When Ni2Au2Se5 (Pca2_1) is calculated with r2SCAN+rVV10, the largest local moment is 1.20 Bohr magnetons, the magnetization is 0.00 T and the magnitude of the spin polarization at the Fermi level is 0.00 %.

When Fe2Ga4Al (P4/mbm) is calculated with r2SCAN, the largest local moment is 2.47 Bohr magnetons, the magnetization is 0.00 T, the magnitude of the spin polarization at the Fermi level is 0.00 % and the ferromagnetic stabilization energy relative to the lowest competing magnetic order is -34 meV per magnetic atom.